Calculated properties

C8H6S2 (P21/c) was studied in rVV10 (remark: doubtful), where its directionally averaged hole effective mass (harmonic mean) equals 4.005 m_0.
monoclinic Ga4InN5 (Cm) (external pressure of 6 GPa) was studied in r2SCAN+rVV10, where its directionally averaged hole effective mass (harmonic mean) equals 0.376 m_0.
tetragonal AlAuSiSe4 (I-4) was studied in r²SCAN, where its directionally averaged hole effective mass (harmonic mean) equals 0.996 m_0.
Within HSE06+D3, CO2 (P42/mnm) (remark: doubtful) is found to have a directionally averaged hole effective mass (harmonic mean) of 3.473 m_0.
rock-salt NaCl (+0.75% (110) biaxial strain) was studied in PBEsol, where its directionally averaged hole effective mass (harmonic mean) equals 1.340 m_0, its E_strain equals 0.371 meV/atom and its half-trace of the in-plane stress tensor (compression negative) equals 0.363 GPa.
monoclinic In2SeS (P21/m) was studied in rev-vdW-DF2, where its directionally averaged hole effective mass (harmonic mean) equals 0.139 m_0, its polycrystalline shear modulus in the Voigt-Reuss-Hill approximation equals 13.87 GPa, its E_Hill equals 35.45 GPa and its polycrystalline Poisson's ratio ν (Hill average) equals 0.278.
tetragonal Cu2KCsC4 (P4/mmm) was studied in PBEsol (remark: doubtful), where its directionally averaged hole effective mass (harmonic mean) equals 0.966 m_0.
monoclinic NaHTe (P21/m) was studied in LDA, where its directionally averaged hole effective mass (harmonic mean) equals 0.542 m_0.